Calculated properties

With r²SCAN, we obtain for jadarite (B3HLiNaO8Si) a bulk modulus of 58 GPa.
Calculations on CoGaSn2Te in P4/mmm, no. 123 with r²SCAN yield a band centre from the Fermi level (filled shells, Te 5p) of -2.30 eV.
Calculations on NdPtSn in P-62m, no. 189 with r²SCAN yield a mean Bader charge (Nd) of 1.57 e, a mean Bader charge (Pt) of -1.60 e and a mean Bader charge (Sn) of 0.03 e.
Calculations on Mg5Ni4Ag in P4/mmm with r²SCAN yield a nearest neighbours (Mg–Ni) of 2.61 Å and a nearest neighbours (Mg–Ag) of 2.89 Å.
With r²SCAN, we obtain for GaZn15 in P-6m2, no. 187 an electrons per atom (filled shells, Zn 3d) of 10, a band centre from the Fermi level (filled shells, Zn 3d) of -7.98 eV, an electrons per atom (filled shells, Ga 4s) of 1.6, a band centre from the Fermi level (filled shells, Ga 4s) of -7.12 eV, an electrons per atom (filled shells, Ga 4p) of 3.5 and a band centre from the Fermi level (filled shells, Ga 4p) of -4.28 eV.
Calculations on AgBaF6Tl in P312, no. 149 with r²SCAN + spin-orbit coupling yield a r2SCAN gap with the coupling of 1.73 eV.
Calculations on O10Sn3Sr4 in I4/mmm, no. 139 with HSE yield a computed band gap of 3.6 eV.
With r²SCAN, we obtain for GaLaNiZn2 in P4/mmm, no. 123 a plasma frequency of 2.65 eV, a rms Fermi velocity of 4.45 ×10⁵ m/s, a resistivity times mean free path of 33.3 ×10⁻¹⁶ Ω m², a lowest plasma frequency of 2.59 eV, a highest plasma frequency of 2.75 eV and a resistivity times mean free path along best axis of 33.0 ×10⁻¹⁶ Ω m².
With r²SCAN, we obtain for Ca3AuIn3Si2 in P-62m a nearest neighbours (In–Si) of 2.78 Å, a nearest neighbours (Au–In) of 2.90 Å and a nearest neighbours (Ca–Au) of 3.05 Å.
With r²SCAN+rVV10, we obtain for EuI3K in Cmcm, no. 63 an electron density of states mass of 0.48 m_e, an effective density of conduction states at 300 K of 8.4e+18 per cm³, a distance to the next conduction band of its spin of 0.06 eV, a distance to the conduction bottom of the other spin of 0.49 eV, a hole mass of 35 m_e and a hole density of states mass of 22 m_e.
Calculations on InBr2F in Immm with r²SCAN+rVV10 yield a mean Bader basin volume (In) of 13.6 Å³, a mean Bader basin volume (Br) of 35.9 Å³ and a mean Bader basin volume (F) of 16.0 Å³.
Calculations on NiO4Rh in Cmmm, no. 65 with r²SCAN+U yield an energy of formation of -0.9 eV/atom.
Calculations on Sc4Ni2CuZn in R-3m with r²SCAN yield an elastic constant (C11) of 160 GPa, an elastic constant (C12) of 75.3 GPa, an elastic constant (C13) of 72.1 GPa, an elastic constant (C33) of 163 GPa, an elastic constant (C44) of 40.8 GPa and an elastic constant (C14) of -3.0 GPa.
Calculations on BaO8TeTi2 in C2/m, no. 12 with r²SCAN shifted to the HSE06 gap yield an onset of direct absorption at 1 per μm of 5.16 eV, a computed onset above band gap of 0.23 eV, an onset of direct absorption at 10 per μm of 6.09 eV, a direct absorption at 589 nm of 0.00 per μm and an efficiency of an ideal solar cell 0.5 μm thick by direct absorption of 0.0 %.
With r²SCAN+rVV10, we obtain for PdSe5Ta in Cmcm, no. 63 a colour CIELAB (L*) of 74, a colour CIELAB (a*) of -1, a colour CIELAB (b*) of 6 and a colour CIELAB (C*) of 6.
Calculations on ferrous titanate in Cc, no. 9 with r²SCAN+U shifted to the HSE06 gap yield a computed onset above band gap of 0.09 eV, an onset of direct absorption at 10 per μm of 2.40 eV, a direct absorption at 589 nm of 0.00 per μm and an efficiency of an ideal solar cell 0.5 μm thick by direct absorption of 15.2 %.